Simulation summary

Crystal  Case  Method  Remark  Quadrupole coupling C_Q of ¹¹⁵In [MHz]
amorphous InGaZnO4 (cooled at 270 K/ps)  In atom (bonded to 5 O; 3.35 Å from the defect) (the lower in coupling of 2 such) at an O vacancy holding one H (charge +1; as H on metal; the missing O was bonded to 1 In and 3 Zn; nearest metals Zn at 1.9 Å, Zn at 2.3 Å, In at 2.6 Å, Zn at 2.9 Å and Ga at 3.2 Å)  HSE06 on r2SCAN geometries  such values missed their lab check, which had only other elements; a learned potential made the glass; includes a lasting rearrangement of the glass  -165